Simulation summary

According to DFT (PBE), MgPt6Cd (Fm-3m) has an E_f of -0.37 eV atom⁻¹.